Q: What does rVV10 give for Se4 Sn2 Te2 Ti1 (C2/m) (at 1.5 GPa)?
A: The a is 13.31 Å, the b is 3.799 Å, the unit-cell parameter c is 9.905 Å, the density is 5.789 g cm⁻³, the mean nearest-neighbor separation is 2.676 Å and the minimum distance from Te to its nearest neighbors is 2.805 Å.

Q: What does PBEsol give for Ba2AuCuP2 (P-6m2)?
A: The E_f is -0.85 eV atom⁻¹.

Q: What does r²SCAN give for Ga3 Rh1 Sr1 (I4mm)?
A: The electronic DOS in a window of about ±0.2 eV centered on the Fermi energy is 0.496 states/eV per atom, the Drude ħω_p (rms average over x, y and z) is 5.406 eV, the intraband plasma frequency ωp (E ∥ ab) is 5.775 eV, the ωp ∥ c is 4.579 eV, the orientationally averaged ρλ figure of merit is 11.54 10⁻¹⁶ Ω m² and the in-plane ρ0 × λ (⊥ c) is 10.04 10⁻¹⁶ Ω m².

Task: estimate the r²SCAN result for Ag1 Pd2 Zn1 (P4/mmm).
Answer: electrical resistivity at 300 K 2.8 μΩ cm

Q: What does r²SCAN give for Be2 Hf1 (P6/mmm)?
A: The lowest Γ-point phonon frequency excluding acoustic modes (imaginary reported as negative) is 373.7 cm⁻¹.

Q: What does LDA+SOC give for NiCuTe (F-43m) (at 5 GPa)?
A: The electronic DOS in a window of about ±0.2 eV centered on the Fermi energy is 0.491 states/eV per atom and the ⟨vF⟩ is 6.088 10⁵ m/s.

Q: What does r2SCAN+D3(BJ) give for ordered Si0.5Ge0.5O2 (I4_1/a)?
A: The E_f is -2.23 eV atom⁻¹.

Task: estimate the PBEsol result for Cd3 Se3 Te1 Zn1 (Cm) (+1.5% uniaxial deformation along [100], cell otherwise fixed).
Answer: calculated minimum vertical band gap 0.325 eV

Q: What does PBEsol give for Al3 La1 Ni2 (P6/mmm)?
A: The electronic DOS in a window of about ±0.2 eV centered on the Fermi energy is 0.660 states/eV per atom.

Task: estimate the DD-RSH-CAM result for alpha-Bi2O3 (P2_1/c).
Answer: calculated minimum vertical band gap 4.038 eV
When Bi2O3 (β, tetragonal, P-421c) is measured, the band gap is 2.58 eV.

Task: estimate the PET-OMat-S (machine-learned potential) result for Pd5Cd (P4/mmm).
Answer: C44 74.60 GPa, Poisson's ratio from the Hill-averaged bulk and shear moduli 0.370, polycrystalline longitudinal elastic wave velocity vl 4.199 km/s, S-wave velocity of the polycrystalline material 1.907 km/s and Debye temperature derived from elastic moduli 253.7 K

Task: estimate the rVV10 result for Mo1 Pd1 (Pmma).
Answer: electronic DOS in a window of about ±0.2 eV centered on the Fermi energy 0.886 states/eV per atom and ⟨vF⟩ 3.543 10⁵ m/s

Q: What does HSE06 give for Hf2 O7 Pb2 Sr1 (I4/mmm)?
A: The lowest Γ-point phonon frequency excluding acoustic modes (imaginary reported as negative) is -103.7 cm⁻¹.

Q: What does r²SCAN give for HgBeS2 (Cm)?
A: The lowest Γ-point phonon frequency excluding acoustic modes (imaginary reported as negative) is 21.45 cm⁻¹.

Q: What does r²SCAN give for P1 Pt1 Y1 (P-6m2) (remark: without LO-TO splitting)?
A: The highest phonon wavenumber at q = 0 (without LO–TO splitting) is 317 cm⁻¹.

Q: What does AM05 give for Cd1 S2 Sn1 (P3m1) (at the lattice parameters of SnHgS2)?
A: The electronic DOS in a window of about ±0.2 eV centered on the Fermi energy is 0.249 states/eV per atom.

Q: What does GLLB-SC give for Cu2 O2 Sr1 (I4_1/amd)?
A: The calculated minimum vertical band gap is 3.404 eV.
In experiments on it, the band gap is 3.3 eV (298 K).

Q: What does PBEsol give for C (Fd-3m)?
A: The bulk modulus B is 451 GPa.
In experiments on C (Fd-3m), the bulk modulus is 442 GPa (diamond).

Q: What does PBEsol+D3(BJ) give for As1 Ga6 P2 Sb3 (P3m1)?
A: The calculated band gap Eg is 0.00 eV.

Task: estimate the HSE06 result for Hg1 Se1 Sn4 Te4 (I4mm) (at the lattice parameters of PbSn4SeTe4) (remark: doubtful).
Answer: electronic DOS in a window of about ±0.2 eV centered on the Fermi energy 0.223 states/eV per atom

Q: What does r²SCAN give for Rb1 Se2 V1 (I-4m2)?
A: The E_f is -1.09 eV atom⁻¹.

Q: What does PBEsol give for osbornite (TiN) (-1.2% biaxial strain parallel to (111))?
A: The ρab (phonon-limited, 300 K) is 12.87 μΩ cm, the c-axis resistivity due to electron-phonon scattering at room temperature is 13.53 μΩ cm, the dimensionless electron–phonon coupling λel-ph is 0.648 and the average distance an electron travels between collisions at room temperature is 4.666 nm.
Experimentally, unstrained TiN (face-centred cubic, Fm-3m) has a resistivity of 25 μΩ cm (298 K) and a resistivity of 21.7 μΩ cm.

Q: What does r²SCAN give for KIF2 (P63/mmc) (remark: without LO-TO splitting)?
A: The highest phonon wavenumber at q = 0 (without LO–TO splitting) is 468 cm⁻¹.

Q: What does r²SCAN give for As1 Ga6 Sb5 (Pmm2)?
A: The E_f is -0.25 eV atom⁻¹.